formula	symmetry	system	method	calculated widest gap near the Fermi level [eV]	calculated gap between filled and empty levels [eV]	experimental value
HfZrS2Se2	P3m1	-	GW (G₀W₀@r2SCAN)	1.361	1.361	-
Ga4Al4AsSb7	Cm	Ga-site Cd (Cd_Ga) (site 2 of 4), 25% Cd	HSE06	0.445	0.000	-
RbLiCl2	Cmcm	neutral Li vacancy, 48-atom cell	r2SCAN	5.058	0.590	-
Sc3In3Al2N8	C2	Hf substituting for Sc (site 3 of 3), 1 in 6	r2SCAN	2.320	0.000	-
wurtz-stannite copper zinc silicon sulfide	-	-	HSE12	3.098	3.098	band gap = 3.25 eV (orthorhombic, wurtzite-derived)
bismuth sulfobromide (BiSBr)	P2_1/m	-	rVV10	1.173	1.173	BiSBr (SbSI type, Pnma): band gap = 1.88 eV
GaAl2P2Sb	Cm	-	r2SCAN+D3(BJ)	1.091	1.091	-
ScIn2AlN4	Amm2	neutral In vacancy (V_In), 32-atom cell	r2SCAN	0.449	0.449	-